an adsorbed Ag monomer on the clean (0001) surface of beta-Si3N4 was studied in r2SCAN+rVV10 (remark: this method missed its lab check on metal adatoms; it lies within the top layers, so is no ordinary adatom; the surface is metastable, as it has a lower form), where its adsorption energy from the free atom (negative if bound) equals -2.507 eV.
Within r2SCAN with semicore states, an O atom (bonded to 3 In and 1 Ga at 1.99 to 2.26 Å) (the lower in coupling of 2 such) in amorphous In-Ga oxide (In:Ga = 1:1) (defect-free, quenched sample 6) (remark: such values missed their lab check; a learned potential made the glass) is found to have a quadrupole coupling C_Q of ¹⁷O of -1.92 MHz.
Cr_Al in Al1 C1 V2 in P6_3/mmc, #194 was studied in RPBE on r2SCAN geometries, where its magnetic moment of Cr equals 2.30 μB.
Within r2SCAN meta-GGA, Bi on P's site at the In core of the 30° Shockley partial in InP in F-43m (Burgers vector 1/6⟨112⟩, line along ⟨110⟩, glide plane (111), core structure: glide set, with its core atoms paired along the line, one defect per 16.7 Å of line) (remark: this method missed its lab check in Si) is found to have a binding energy to the dislocation (positive if they attract, charge 0) of 0.43 eV.
Within DFT (PBEsol), Mn2/Rh(111) (most stable horizontal arrangement) is found to have a shortest Mn-Mn distance within the cluster of 2.75 Å, a shortest distance to a surface Rh atom of 2.44 Å, a net Bader charge on the cluster of 1.07 e, a net Hirshfeld spin moment on the cluster of 0.0 μB and an adhesion energy against the free cluster frozen in this shape (positive if bound) of 7.13 eV.
Within LAK on r2SCAN geometries, CdTe (F-43m) with P replacing 6.25% of the Te atoms (9.0×10²⁰ cm⁻³) (neutral dopant repeated periodically, cell clamped at the dopant-free r2SCAN+rVV10 lattice, SO coupling ignored) (remark: not checked against measurements) is found to have a shift of the valence band edge on doping (aligned at the host's cores) of 0.081 eV, a spectral weight kept by the valence band edge of 96 %, a share of the valence band edge on P of 6.7 %, a shift of the conduction band edge on doping (aligned at the host's cores) of 0.033 eV, a spectral weight kept by the conduction band edge of 99 % and a share of the conduction band edge on P of 3.1 %.
Within r2SCAN+rVV10, the band of the O-H stretch of weakly hydrogen-bonded OH bonded to Si (6 modes per cell) at the reacting site after the step O-H* + MoO2Cl2 → O-MoO2Cl* + HCl on 4H-SiC(0001), with one OH on each top Si atom (1.0 nm² cell) (remark: not checked against measurements; an idealized termination; the product may have lower forms) is found to have an infrared intensity (per cell, field normal to the surface) of 96 km/mol.
A Hf atom (bonded to 11 C and O, and to F of the surface) of intact adsorbed Hf(MeCp)2Me(OMe) on amorphous SiO2 with 4.1 F per nm² (coverage 0.69 per nm²) was studied in r2SCAN ΔSCF on r2SCAN+rVV10 geometries (remark: not checked against measurements; one small patch, and a learned potential made the glass; the surface is metastable, as it has a lower form; partly dissociated, with a bond stretched by over 18%; less sure for a transition metal in a compound), where its core-level Hf 4f7/2 binding-energy shift (relative to Hf bonded to O and 11 C in gaseous Hf(MeCp)2Me(OMe)) equals 0.99 eV, its initial-state part of the Hf 4f7/2 shift (relative to Hf bonded to O and 11 C in gaseous Hf(MeCp)2Me(OMe)) equals 1.62 eV and its final-state (screening) part of the Hf 4f7/2 shift (relative to Hf bonded to O and 11 C in gaseous Hf(MeCp)2Me(OMe)) equals -0.63 eV.